Q: What does DFT (r2SCAN) give for a pair made of an Ag substitutional on Zn and an Al substitutional on Zn in ZnO (zinc monoxide) (charge +1, C1 symmetry, local vibrational mode: the 7th highest of 8, in a phonon gap) (remark: its lab check passed, but had no case like this)?
A: The mode frequency (harmonic) is 309 1/cm.

Q: What does r2SCAN molecular dynamics give for the recoil ejection of MoH2 from the surface of initially clean Mo(110) surface with H at a coverage of 28.6 × 10¹⁴ cm⁻² (6.639 eV recoil along the outward surface normal applied to MoH2 as a unit, 6 Mo-Mo and 5 Mo-H surface bonds, Mo 1.59 Å beneath the topmost atom, 0.84 nm² supercell, T = 0 K, single MD trajectory)?
A: The change in potential energy ΔU at t = 193.99 fs is 5.28 eV.

Task: estimate the HSE06 on r2SCAN geometries result for an O atom (bonded to 2 Ga and 2 Zn; 3.32 Å from the defect) at an O vacancy holding two H (charge +2; as one H on metal and a hydroxyl; the missing O was bonded to 2 Ga and 1 Zn; nearest metals Ga at 1.5 Å, Zn at 2.4 Å, Ga at 2.5 Å, Zn at 3.1 Å and Zn at 3.3 Å) in amorphous gallium zinc oxide with an atomic Ga:Zn ratio of 1:1 (remark: such values missed their lab check; a learned potential made the glass).
Answer: ¹⁷O quadrupolar coupling constant C_Q 3.05 MHz

Task: estimate the optB88-vdW//rev-vdW-DF2 result for the reaction Al(C2H5)(Cp)* → Al(Cp)* + C2H5* on Al/Cu-terminated θ-CuAl2(101) (remark: the same calculation in rev-vdW-DF2 missed its lab check).
Answer: forward barrier Ea,fwd, referenced to the adsorbed reactant 0.58 eV

Q: What does DD-PBE0 on HSE06 geometries give for Zr on Al's site next to a vacancy of Al in wurtzite AlN in P63mc (charge 0, spin 1, about Cs symmetry, nucleus: Zr with 5 N at 1.95 to 2.57 Å, part of the defect, 4.27 Å from the atom with the most spin) (remark: the isotropic part lacks core polarization)?
A: The ⁹¹Zr anisotropic hyperfine coupling constant b (A∥ = a + 2b) is -0.25 MHz.

Task: estimate the PBE0-D3(BJ)/SMD//B3LYP-D4 with no outer waters and a literature proton hydration energy result for the aqueous equilibrium [Ce(C5H7O2)(H2O)6]³⁺ + H2O ⇌ [Ce(C5H7O2)(OH)(H2O)6]²⁺ + H⁺ (ligand, in any protonation state: acetylacetonate) (remark: the same calculation in ωB97M-V/SMD missed its lab check; the method's mean absolute error on like measurements is 4.1 log units).
Answer: acid dissociation constant (pKa) at 25 °C 1.1

Task: estimate the HSE06 on r2SCAN geometries result for an In atom (bonded to 6 O; 3.91 Å from the defect) at an O vacancy holding one H (charge -1; as H on metal; the missing O was bonded to 1 In and 3 Zn; nearest metals Zn at 1.9 Å, Zn at 2.1 Å, In at 2.3 Å, Zn at 2.4 Å and Zn at 2.8 Å) in amorphous indium zinc oxide with an atomic In:Zn ratio of 1:2 (remark: such values missed their lab check, which had only other elements; a learned potential made the glass; it may ionize in a larger cell; metals trap two of the electrons, and in HSE06 such forms are almost never as stable as charge +1).
Answer: ¹¹⁵In NQCC (C_Q) -217 MHz

Task: estimate the DFT (r2SCAN) result for an H that isn't a hydroxyl's at an O vacancy holding one H (charge 0; with one electron trapped on metals) in amorphous mixed oxide of indium, gallium and zinc in the atomic proportions 1:3:6 (remark: not checked against measurements; a learned potential made the glass; such forms are almost never the stable ones; some sites may ionize in a larger cell).
Answer: site-averaged isotropic hyperfine constant of ¹H (28 sites) 59 MHz, minimum isotropic ¹H hyperfine coupling constant over 28 sites 3.0 MHz, highest ¹H isotropic hyperfine coupling A_iso among 28 sites 231 MHz, standard deviation (1σ) of the ¹H isotropic hyperfine coupling constant over 28 sites 65 MHz and ¹H Fermi-contact hyperfine coupling, mean of the 9 sites with 1 bonded Ga and 1 bonded Zn 49 MHz

Q: What does transition-state theory on PBEsol with r2SCAN+rVV10's prefactor give for a lone Ag adatom at a step of Pt(100) whose edge runs along a close-packed row (remark: the same calculation in r2SCAN+rVV10 missed its lab check on barriers)?
A: The hop frequency per pathway along the bottom of the step at 25 °C is 1.5e+06 s⁻¹, the hop frequency per pathway along the bottom of the step at 100 °C is 2.8e+07 s⁻¹, the hop frequency per pathway along the bottom of the step at 250 °C is 7.7e+08 s⁻¹ and the hop frequency per pathway along the bottom of the step at 400 °C is 4.8e+09 s⁻¹.

Q: What does PBEsol on HSE06 geometries give for a vanadium substitutional on Ga in InGaZnO4 (indium gallium zinc oxide) in P2/m, monoclinic (Ga and Zn ordered in rows, charge 0, spin 1, about Cs symmetry, nucleus: Ga with 5 O at 1.87 to 2.17 Å, 3.32 Å from the atom with the most spin, mean of 2 alike) (remark: the isotropic part lacks core polarization)?
A: The A_iso(⁶⁹Ga) is 26.3 MHz and the Ga-69 dipolar hyperfine constant A_dip (A∥ = A_iso + 2A_dip) is 0.55 MHz.

Task: estimate the r2SCAN+rVV10 result for an unsupported 8-cation-layer ZrO2 (-101) slab cleaved from the monoclinic P21/c phase (3 NH3 adsorbed on each surface per 35 Å² cell) (remark: not checked against measurements).
Answer: average bond length d_avg between surface OH and its 1 coordinating cation 2.15 Å and average net charge from Bader analysis of surface OH coordinated to 1 metal center -0.73 e

Task: estimate the HISS result for an O vacancy with 2 H atoms added near the interface between Al2O3 and GaN(0001) (Ga-face (0001) GaN/a-Al2O3 interface 1, 1.1 Å into the Al2O3) (remark: one site in one model; includes a wider rearrangement of the stack; a lower structure may be missing; not checked against measurements).
Answer: E_bind(2 H) referenced to free atoms, positive for binding, q = +2 for both initial and final states 4.96 eV and energy released on binding 2 free H atoms, EF at mid-gap of GaN 4.96 eV

Task: estimate the r2SCAN+rVV10 result for a 6-atom Rh cluster on clean h-La2O3(0001) (lowest-energy structure lying parallel to the surface).
Answer: shortest Rh-Rh bond length in the cluster 2.49 Å, nearest-neighbour distance to surface O 2.05 Å, overall charge state of the cluster from Bader charge analysis -0.04 e, net spin magnetization of the cluster by Hirshfeld partitioning 7.5 Bohr magnetons and cluster–support adhesion energy, E_adh (gas-phase cluster fixed in the adsorbed geometry as reference, positive for binding) 7.98 eV

Q: What does DFT (r2SCAN) give for an ordered alloy with As on 1 of 16 Ru sites in Ru in P63/mmc (neutral Ru15As cell of symmetry P-6m2, in tension along [0001], other stresses relaxed) (remark: run without spin, though a magnetic state lies lower at the highest stress)?
A: The lateral strain normal to both the tensile axis and [2-1-10] at 1% elongation is -0.3 %, the lateral strain normal to both the tensile axis and [2-1-10] at 2.5% elongation is -0.6 %, the lateral strain normal to both the tensile axis and [2-1-10] at 5% elongation is -1.1 %, the lateral strain normal to both the tensile axis and [2-1-10] at 7.5% elongation is -1.6 %, the lateral strain normal to both the tensile axis and [2-1-10] at 8.8% elongation is -1.8 % and the lateral strain normal to both the tensile axis and [2-1-10] at 10% elongation is -2.0 %.

Q: What does LDA on rescaled PBEsol geometries give for a kink in the A step (close-packed, with a square microfacet) on the (111) surface of Al (aluminium) in Fm-3m, cubic (non-reconstructed (9 7 13) vicinal model, 7.1 Å between kinks, 9.5 Å terraces) (remark: the same calculation in r2SCAN+rVV10 missed its lab check; not converged with the slab's thickness or the k-mesh)?
A: The kink energy is 93 meV, the average distance between independent, thermally generated kinks as estimated at 25 °C is 5.7 nm, the average distance between independent, thermally generated kinks as estimated at 200 °C is 1.7 nm and the average distance between independent, thermally generated kinks as estimated at 400 °C is 0.99 nm.

Q: What does RPBE on rescaled r2SCAN geometries give for a free-standing 2 nm diameter [111] nanowire of IrAl in Pm-3m, cubic (122-atom Al61Ir61 repeat unit, axial transport at 300 K) (remark: not checked against measurements)?
A: The conductance in the ballistic limit is 9.39 G₀, the conductance per unit cross-section in the ballistic limit is 0.225 ×10¹⁵ S/m², the ratio of ballistic conductance per cross-sectional area to that of the bulk is 0.692 and the (σ/τ)/(σ/τ)_bulk at equal constant τ is 0.281.

Task: estimate the r2SCAN+rVV10 result for polar orthorhombic (Pca21) HfO2 with Mg on 3.12% of the cation sites, compensating vacancies on 1.56% of the O sites and uncompensated vacancies on 1.56% of the O sites (stress-free, one quasi-random Hf31MgO62 cell, single domain, axis 1 the long one and 3 along the polarization as counted from fluorite).
Answer: clamped-ion term e33^(0) 0.58 C/m², e33, ionic part -1.92 C/m² and C33 (clamped-ion) 441 GPa

Q: What does rev-vdW-DF2 give for CH3CH(CH3)OH on Rh(111) with 6.0 preadsorbed Cl atoms per nm² (lateral cell area: 1.01 nm²) (remark: this method missed its lab check on clean surfaces)?
A: The adsorption energy, with more negative values meaning stronger binding is -0.85 eV and the ΔΔE_ads vs. clean surface (positive = weaker binding) is -0.03 eV.

Task: estimate the TASK on r2SCAN geometries result for Si (Fd-3m) with S on 1.56% of the Si sites (7.7×10²⁰ cm⁻³) (periodic array of neutral dopants, at the undoped r2SCAN lattice, no spin-orbit coupling) (remark: not checked against measurements; its carriers are neither clearly free nor bound).
Answer: valence-band shift ΔEv relative to the undoped crystal, aligned at the host cores -0.105 eV, unfolded spectral weight of the valence band maximum 96 % and proportion of the VBM wavefunction residing on S 1.7 %

Task: estimate the HSE06-D3(BJ)//r2SCAN+rVV10 result for the reaction OH* + phenol → OPh* + H2O (surface group's replacement) on α-cristobalite SiO2(101) at a hydroxyl coverage of 4.9 nm⁻² (one OH per silanol Si) (lateral cell size 1.63 nm²).
Answer: energy of the slab's lowest unoccupied state relative to the vacuum level after reaction and removal of any gas-phase product -1.19 eV

Q: What does LDA on rescaled PBEsol geometries give for the open step along [11-2] on the (111) surface of NiSi2 (nickel disilicide) (CaF2-type, no reconstruction, vicinal (375) with 9.5 Å wide terraces ending in a complete Si-Ni-Si trilayer, step one trilayer high, lowest-energy edge (PBEsol, mid-range μ), minimum edge CN = 5 on Si, +1 Si per period vs. bulk plus terraces) (remark: such dipoles came out smaller than the few measured ones)?
A: The step-induced dipole moment μ per edge repeat (μ > 0 lowers the work function) is -0.288 D.

Q: What does r2SCAN+rVV10 give for the removal of one surface atom as IrF4(g) on F-adsorbed Ir(100) (θ = 27.2 F/nm², initially adsorbate-free surface) (A = 1.18 nm² per surface cell) (remark: not checked against measurements; a rebuilt layer, which a real surface needn't reach; an upper bound)?
A: The ΔE_removal at the most favorable site found, with any ligands drawn from the surface is 1.72 eV.

Q: What does HSE06 on r2SCAN geometries give for an In atom (bonded to 4 O at 2.04 to 2.15 Å) in amorphous mixed oxide of indium, gallium and zinc in the atomic proportions 2:1:2 (defect-free, melt-quenched sample 7) (remark: such values missed their lab check, which had only other elements; a learned potential made the glass)?
A: The ¹¹⁵In NQCC (C_Q) is 275 MHz.

Q: What does PBEsol on HSE06 geometries give for Au on Si's site next to interstitial Li in diamond cubic Si in Fd-3m (charge +1, spin 3/2, about C3v symmetry, nucleus: Si with 4 Si at 2.35 to 2.36 Å, 5.86 Å from the atom with the most spin, mean of 3 alike) (remark: the ground state is unsure; the isotropic part lacks core polarization)?
A: The ²⁹Si isotropic hyperfine coupling constant is -5.23 MHz and the b(²⁹Si) (A∥ = a + 2b) is -1.57 MHz.